Calculated properties

We ran BLYP on LaSnSbSe6 (#149) (remark: doubtful: it includes the strain energy of another functional's geometry) and found that its formation enthalpy is -0.53 eV atom⁻¹.